First-principles data

According to DFT (PBEsol), Pb2Sn2MgCdSe6 (C2, monoclinic) has a ΔH_mix relative to PbSnCdSe3 (Imm2) and PbSnMgSe3 (Imm2) of 0.118 meV per atom.